DFT results

According to DFT-PBEsol, Sr3Ti2VN6 [P21/m] has a volume of 14 Å³ per atom. At the DFT-r2SCAN level, K2Na2VMo3O12 [P4mm, no. 99] (non-spin-polarized) shows a volume of 12 Å³ per atom. At the DFT-r2SCAN level, Ti2GeSi3 [Pmmn, no. 59] shows a volume of 15 Å³ per atom. According to DFT-r2SCAN, Ag2Cd5SnO8 [I4/mmm, no. 139] has a volume of 13 Å³ per atom. According to r2SCAN+rVV10, yttrium oxyselenide [I4/mmm, no. 139] has a volume of 17 Å³ per atom. According to r2SCAN+rVV10, InC2 [P-3m1] has a volume of 15 Å³ per atom. According to DFT-r2SCAN, TiCo2Be [Fm-3m, no. 225] has a volume of 11 Å³ per atom. At the DFT-r2SCAN level, HfZr8Os3B12 [Pmm2, no. 25] shows a volume of 12 Å³ per atom. According to DFT-r2SCAN, Y2Sn2Te [Amm2, no. 38] has a volume of 30 Å³ per atom. According to DFT-r2SCAN, Cs2Ag4CdFe6F26 [Cm, no. 8] has a volume of 15 Å³ per atom. At the DFT-r2SCAN level, LiBaLaTeS2 [Pnma, no. 62] shows a volume of 27 Å³ per atom. At the DFT-r2SCAN level, HoFeC [P42/mmc, no. 131] shows a volume of 16 Å³ per atom. At the DFT-r2SCAN level, Ba2InF7 [Pna21, no. 33] shows a volume of 16 Å³ per atom. At the r2SCAN+rVV10 level, CoSb2Te5 [P-1, no. 2] shows a volume of 30 Å³ per atom. At the r2SCAN+U level, Ti2GeO5 [P21/c] shows a volume of 12 Å³ per atom. According to r2SCAN+U+rVV10, CoWO4(CO2) [C2/m, no. 12] has a volume of 13 Å³ per atom.